Calculated properties

Au5CdSi in No. 63 by DFT (r2SCAN) => spin polarisation of the current, negative for the minority spin 0.00 %, lowest plasma frequency of any direction 4.88 eV, highest plasma frequency of any direction 5.56 eV, resistivity times mean free path 16.2 10⁻¹⁶ Ω m², resistivity times mean free path, along the best axis 12.9 10⁻¹⁶ Ω m², resistivity times mean free path, along the worst axis 19.2 10⁻¹⁶ Ω m²
magnesium aluminate spinel, temperature: 300 by DFT (r2SCAN) => lattice thermal conductivity in its best direction at 300 K by the Boltzmann equation in r2SCAN 35.79 W/(m K), mean lattice thermal conductivity with one isotope of each element at 300 K by the Boltzmann equation in r2SCAN 36.24 W/(m K), share of the heat-carrying phonons' scattering that is by four-phonon collisions at 300 K by the Boltzmann equation in r2SCAN 2.7 %, free path beyond which half of the heat is carried at 300 K by the Boltzmann equation in r2SCAN 87.1 nm, lattice thermal conductivity along a at 300 K by the Boltzmann equation in r2SCAN 35.79 W/(m K), lattice thermal conductivity along b at 300 K by the Boltzmann equation in r2SCAN 35.79 W/(m K); vs observed: thermal conductivity = 15 W/(m K) (ceramic)